Simulation summary

[r²SCAN+rVV10] orthorhombic rubidium manganese oxide (RbMn3O6) (Cmcm): calculated band gap = 0.53 eV
[r²SCAN+rVV10] Ag3CuF6 (P-31c): calculated band gap = 0.54 eV
[HSE06] ammonium fluoride-III: calculated band gap = 8.93 eV
[r2SCAN] trigonal molybdenum ruthenium hydride (Mo5RuH5) (P3m1): calculated band gap = 0.00 eV
[HSE06 with spin-orbit coupling] monoclinic Rb2Ac2SeS3 (Pm): calculated band gap = 3.40 eV
[HSE06] Li2PbF6 (P-31m): calculated band gap = 5.56 eV
[HSE06] monoclinic lead(II) carbonate (P2_1/m): calculated band gap = 5.12 eV [expt.: PbCO3 (Pnma): band gap = 4.4 eV]
[HSE06] monoclinic silver tetrachloroaurate (C2/c): calculated band gap = 2.09 eV
[r²SCANh] orthorhombic thulium copper sulfide (TmCuS2) (Pnma) (remark: 4f levels left out): calculated band gap = 2.64 eV
[HSE06] monoclinic dysprosium cobalt technetium oxide (Dy2CoTcO6) (P2_1/c) (remark: 4f levels left out): calculated band gap = 0.87 eV
[r2SCAN] U2O3 (P-3m1): calculated band gap = 0.00 eV
[GW (G₀W₀@HSE06)] orthorhombic IrPSe (Pca2_1), start: HSE06: calculated band gap = 2.11 eV
[r2SCAN] LuTaO4 (P21/c), no spin: calculated band gap = 4.14 eV
[HSE06] rhombohedral Ac3NS3 (R3c): calculated band gap = 3.27 eV
[HSE06] cubic manganese chromium oxide (Mn3CrO6) (Ia-3): calculated band gap = 2.85 eV
[HSE06] orthorhombic zirconium rhodium arsenide (ZrRhAs) (Pnma): calculated band gap = 0.00 eV